First-principles data

Task: estimate the r2SCAN+rVV10 result for Cu₅Te₂F [P1].
Answer: formation energy from the elements -0.36 eV per atom

Q: What does DFT-r2SCAN give for Cs₅Ge₂TeS₆ [P1̄]?
A: The average volume per atom is 37.3 Å3/atom.